[PBEsol] Na2Li2NpO5 (space group Cm): mean distance from Na to its 6 nearest neighbours = 2.358 Å, mean distance from Li to its 6 nearest neighbours = 2.296 Å
[PBEsol] ordered FrNa1.5Li0.5P (space group Pm): mean distance from Na to its 6 nearest neighbours = 2.892 Å, mean distance from Li to its 6 nearest neighbours = 2.809 Å
[r²SCAN] ordered K0.5Na0.5LiTiCrSe4 (space group C2/m): mean distance from Na to its 6 nearest neighbours = 2.957 Å, mean distance from K to its 6 nearest neighbours = 3.009 Å